When a neutral O monovacancy (V_O) (next to 1 Be) in BeCo2O3 (Imm2, orthorhombic) (30-site supercell) is calculated with PBE, the largest host-atom relaxation distance is 0.335 Å. When a neutral N interstitial in TiCrC2 (R-3m) (28-atom cell) is calculated with PBEsol, the largest host-atom relaxation distance is 0.483 Å. We ran PBE on neutral interstitial F (F_i) in Cu2ZnO4 (Fddd, orthorhombic) (28-site supercell) and found that its largest host-atom relaxation distance is 0.723 Å. When a neutral H interstitial in MgZnO2 (P-4m2) (32-atom cell) is calculated with PBEsol, the largest host-atom relaxation distance is 0.295 Å. We ran r2SCAN on a neutral Sn interstitial (Sn_i) in Si4Sn3Ge (P-43m, cubic) (32-site supercell) and found that its largest host-atom relaxation distance is 2.701 Å. When a neutral Li interstitial in PbGe7 (Pmm2) (32-atom cell) is calculated with r2SCAN, the largest host-atom relaxation distance is 0.095 Å. When neutral interstitial N (N_i) in Nb2CO (R-3m, rhombohedral) (28-site supercell) is calculated with PBEsol, the largest host-atom relaxation distance is 0.569 Å. When a neutral Zr interstitial in Hf2ZrS4Se2 (C2/m) (27-atom cell) is calculated with r²SCAN+D3(BJ), the largest host-atom relaxation distance is 0.123 Å. When a neutral Ru interstitial (Ru_i) in RuBr3 (ruthenium tribromide) (P6_3/mcm, hexagonal) (biaxial ε∥ = +1.2% on (0001), 24 atoms/cell) is calculated with rev-vdW-DF2, the largest host-atom relaxation distance is 0.152 Å. We ran PBEsol on a neutral Co interstitial (Co_i) in IrCoSi4 (R-3m, rhombohedral) (24-site supercell) and found that its largest host-atom relaxation distance is 0.097 Å. We ran PBEsol on a neutral O monovacancy (V_O) (4-fold site) in Hf2ZrTiO8 (I-4, tetragonal) (24-site supercell) and found that its largest host-atom relaxation distance is 0.192 Å. When a neutral O vacancy in BaHfO2S (P4mm) (30-atom cell) is calculated with PBEsol, the largest host-atom relaxation distance is 0.115 Å. We ran r2SCAN on a neutral N monovacancy (V_N) in LiH2N (C2, monoclinic) (32-site supercell) and found that its largest host-atom relaxation distance is 1.265 Å. When a neutral Al interstitial (Al_i) in Mg14AlBi (P-6m2, hexagonal) (32-site supercell) is calculated with PBE, the largest host-atom relaxation distance is 1.010 Å. When neutral interstitial Li (Li_i) in 2H-molybdenum(IV) selenide (24-site supercell) is calculated with PBE+D3(BJ), the largest host-atom relaxation distance is 0.986 Å. When a neutral O monovacancy (V_O) (site 3 of 6) in W3MoO12 (P4, tetragonal) (32-site supercell) is calculated with PBEsol, the largest host-atom relaxation distance is 0.532 Å.